First-principles data

| compound | symmetry | method | result |
|---|---|---|---|
| La2Pt4GaAl | P-3m1, no. 164 | r2SCAN | interband part of Im ε(ω) at a photon energy of 0.5 eV 72; interband part of Im ε(ω) at a photon energy of 0.75 eV 50; interband part of Im ε(ω) at a photon energy of 1 eV 32; interband part of Im ε(ω) at a photon energy of 1.25 eV 25; interband part of Im ε(ω) at a photon energy of 1.5 eV 15; interband part of Im ε(ω) at a photon energy of 2 eV 9.3 |
| Ni7InSb2 | I4/mmm | r2SCAN | mean Bader basin volume V_Bader of Ni 12.9 Å³; mean Bader basin volume V_Bader of In 14.1 Å³; mean Bader basin volume V_Bader of Sb 19.9 Å³ |
| Li2LaTcN4 | Pmn21, no. 31 | HSE06 | calculated VBM–CBM gap 2.85 eV |
| Cs2PaOI5 | I4mm | r²SCAN+rVV10 | formation energy per atom -1.81 eV per atom |